With ωB97M-V/SMD//B3LYP-D4 with no outer waters, we obtain for [GeF(OH)2]- in aqueous media (trigonal-pyramidal shape, multiplicity 1) an intrinsic atomic orbital charge on Ge of 0.81 e, an intrinsic atomic orbital charge on the F ligand of -0.68 e, a mean intrinsic atomic orbital charge per hydroxide ligand of -0.57 e and an intrinsic atomic orbital charge on the most positive H of 0.380 e.